Simulation summary

[PBEsol] half-Heusler InLiSi: bulk modulus K = 55 GPa